First-principles data

## Mo2Pd3Cl12 [P2/m, No. 10]
r2SCAN+U+rVV10 results
maximum atomic magnetic moment μ_max: 2.07 μB
magnetisation μ0M: 0.12 T

## FeGe2AsO8 [Immm, No. 71]
r2SCAN+U results
maximum atomic magnetic moment μ_max: 3.98 μB
magnetisation μ0M: 0.00 T
energetic preference for ferromagnetism over the lowest-lying alternative ordering: -24 meV per magnetic atom

## CoSr2Tl2O7 [P-42_1m, No. 113]
r2SCAN meta-GGA results
maximum atomic magnetic moment μ_max: 2.94 μB
magnetisation μ0M: 0.00 T
energetic preference for ferromagnetism over the lowest-lying alternative ordering: -26.8 meV per magnetic atom

## MoVFeO7 [P-1, No. 2]
r2SCAN+U results
maximum atomic magnetic moment μ_max: 3.85 μB
magnetisation μ0M: 0.00 T
energetic preference for ferromagnetism over the lowest-lying alternative ordering: -8 meV per magnetic atom